{"formula": "rock-salt potassium chloride(001)", "case": "12.4-Å-thick slab", "xc": "DFT (PBEsol)", "electron affinity [eV]": 1.2, "observed": "KCl (Fm-3m): electron affinity = 0.413 eV"}